DFT results

## interstitial H in amorphous In-Ga-Sn-Zn oxide (In:Ga:Sn:Zn = 2:1:1:2)
r2SCAN results
remark: a learned potential made the glass; not checked against measurements; the RPA puts such levels lower in energy; some of its traps are shallow in r2SCAN, and may ionise in a larger cell
sample-to-sample standard deviation of the ε(+1/-1) charge transition level, each charge state at its most stable site: 0.22 eV

## hydrogen interstitial (H_i) in amorphous In-Si oxide with In:Si = 14:1
HISS results
remark: a learned potential made the glass; not checked against measurements; some of its traps are shallow in r2SCAN, and may ionise in a larger cell
sample-to-sample standard deviation of the ε(+1/-1) charge transition level, each charge state at its most stable site: 0.16 eV